Y5Ge2O12 (space group C2/m, No. 12) by r2SCAN meta-GGA => average volume per atom 12.7 Å3/atom
YRhGa (space group Pnma, No. 62) by linear response in PBEsol => λep 0.53
BaPtIn3 (space group I4mm, No. 107) by Ziman's formula (on r²SCAN's electron-phonon coupling, with PBEsol's spin-orbit correction) => temperature coefficient of the phonon-limited resistivity at room temperature (r2SCAN, with any spin-orbit correction) 0.342 % per K
Ta3Al2C (space group P4132, No. 213) by r²SCAN, intrinsic part, bands filled at 300 K => SHC for spin along the spin-current direction (r2SCAN) 0 ħ/e S/cm, r2SCAN SHC -330 ħ/e S/cm